DFT results

r2SCAN meta-GGA gives cubic Ba$_2$ZrPbO$_6$ in Fm-3m, #225 (remark: doubtful: the cell and its end members may not have kept one structure) an energy of mixing ΔE$_{mix}$ (reference states: BaZrO$_3$ and BaPbO$_3$, both in space group Pm-3m) of -16.77 meV per atom.